{"compound": "α-cristobalite SiO2(101) slab bearing 4.9 single silanols (≡Si-OH) per square nanometer of surface", "system": "band of the Ge-O stretch of OH bonded to Ge (mixed with the motion of the slab's own bonds; the lower in wavenumber of 2 such; one mode per cell) at the reacting site after the step Ge-O-H* + Hf(NMe2)4 → Ge-O-Hf(NMe2)3* + HNMe2 (earlier: GeCl4 binds at O-H and loses Cl as HCl, then H2O replaces the grafted group's Cl with OH, releasing HCl (three times)), 1.6 nm² cell", "method": "r²SCAN+rVV10", "remark": "the product may have lower forms", "mean length of the stretching bonds [Å]": 1.767, "Cartesian force constant between the bond's two atoms (along the bond) [eV/Å²]": 21.1}